First-principles data

* monoclinic Pt3PdSr4As4 (C2): optB88-vdW (remark: doubtful: it includes the strain energy of another functional's geometry) mixing energy relative to SrPtAs and SrPdAs in the I41md structure -1.281 meV atom⁻¹